First-principles data

Compound	Symmetry	Method	Electron velocity at the Fermi level [10⁵ m/s]
C15 HfV2	Fd-3m, #227	r2SCAN meta-GGA	2.23
Y5GaGe2	Cmcm, #63	r2SCAN meta-GGA	1.42
La4Ru3	I-43d, #220	r2SCAN meta-GGA	1.97
KAu5	P6/mmm	r2SCAN meta-GGA	10.69
Th3Ir	I-42m, #121	r2SCAN meta-GGA	2.18
PaUCo2	Pmma, #51	r2SCAN meta-GGA	3.34
cubic Laves phase LaPt2	-	r2SCAN meta-GGA	5.07
ThPtAl	P-62m, #189	r2SCAN meta-GGA	4.39
Th3PtCd5	P-62m, #189	r2SCAN meta-GGA	2.78
A15 Ti3Ir	Pm-3n	r2SCAN meta-GGA	2.59
YIrGe	Pnma, #62	r2SCAN meta-GGA	4.02